| Compound | Space group | System | Functional | Work function [eV] |
|---|---|---|---|---|
| (100) tetragonal ScNiAlN surface | P4/nmm, no. 129 | 9.9 Å slab | LDA | 3.74 |
| (001) monoclinic CaIrGaAl surface | C2/m, no. 12 | 14.2 Å slab | r2SCAN | 3.98 |